First-principles data

An ordered alloy with O on 1 of 8 N sites in AlN [P63mc] (wurtzite structure, neutral Al8N7O cell of symmetry Cm) was studied in DFT (r2SCAN) (remark: good to about 1 Å³), where its volume change per O atom relative to the pure host equals 3.1 Å^3.